Simulation summary

Task: estimate the r2SCAN+U result for Ta2VO6 (P42/mnm).
Answer: root-mean-square displacement of Ta along one axis at 0 K 0.029 Å, root-mean-square displacement of V along one axis at 0 K 0.038 Å and root-mean-square displacement of O along one axis at 0 K 0.054 Å

Task: estimate the r2SCAN result for Zn₂SiSe₄ (I-42m, #121).
Answer: root-mean-square displacement of Zn along one axis at 0 K 0.049 Å, root-mean-square displacement of Si along one axis at 0 K 0.048 Å and root-mean-square displacement of Se along one axis at 0 K 0.043 Å

Q: What does r2SCAN give for Cd₄OS₃ (Pmn2₁, #31)?
A: The root-mean-square displacement of Cd along one axis at 0 K is 0.046 Å, the root-mean-square displacement of O along one axis at 0 K is 0.059 Å and the root-mean-square displacement of S along one axis at 0 K is 0.054 Å.

Q: What does r2SCAN give for carlfriesite (CaTe₃O₈)?
A: The root-mean-square displacement of Ca along one axis at 0 K is 0.048 Å, the root-mean-square displacement of Te along one axis at 0 K is 0.032 Å and the root-mean-square displacement of O along one axis at 0 K is 0.057 Å.